Computed values

At the r2SCAN+rVV10 level, wurtzite ZnO with Mg on 41.7% of the cation sites (stress-free, one quasi-random Zn28Mg20O48 cell) shows a calculated density of 4.555 g/cm^3, an effective polar phonon frequency normal to the c axis of 452 cm-1 and an effective polar phonon frequency (∥ c) of 414 cm-1.
At the ωB97X-D3(BJ) level, gaseous SeOF4⁺ (doublet, cation of: tetrafluorooxoselenium) shows a ZPVE of 0.385 eV, a min. harmonic vib. freq. of 136 cm-1 and a max. harmonic vib. freq. of 868 cm-1.
According to HSE06 hybrid DFT, wurtzite AlN with Zn on 8.33% of the cation sites and Zr on 8.33% of the cation sites (stress-free, one quasi-random Al40Zn4Zr4N48 cell) (remark: not checked against measurements) has a lattice parameter a of 3.168 Å and a c lattice parameter of 5.006 Å.
According to r2SCAN+rVV10 in VASP, coherently strained Co on Cu(111) (remark: this method missed its lab check on wetting) has a binding energy per atom of the first monolayer relative to free atoms (positive = bound) of 4.47 eV and an overlayer-to-subsurface energy difference per atom, E_sub − E_surf, for the first ML capped by one substrate layer of -0.17 eV.